SmAgUO5 (P21/c) by DFT-r2SCAN => E_form -2.87 eV per atom
ZrCr₂NiO₆ (Pca2₁) by r2SCAN+U => E_form -2.51 eV per atom
Al₃Fe₅MoHf (C2/m) by DFT-r2SCAN => E_form -0.16 eV per atom
Bi₅SnMn₂La (P2₁/m) by r2SCAN+rVV10 => E_form -0.29 eV per atom
CrTaTi (P4₁22) by DFT-r2SCAN => E_form 0.06 eV per atom
Sn₃Bi₂Te₃ (Pm3̄m) by r2SCAN+rVV10 => E_form -0.14 eV per atom
TiRhCuAgO₄ (Pm) by r2SCAN+U => E_form -1.60 eV per atom
CsFeO2 (P212121) by r2SCAN+U => E_form -1.78 eV per atom
WIn₂N₂ (P6̄m2) by DFT-r2SCAN => E_form -0.28 eV per atom
Os₂Ca₂O₇ (Fd3̄m) by DFT-r2SCAN => E_form -2.01 eV per atom
AlSCl₇ (Pc) by r2SCAN+rVV10 => E_form -1.05 eV per atom
Ti₃YN₅ (Pbcm) by DFT-r2SCAN => E_form -1.77 eV per atom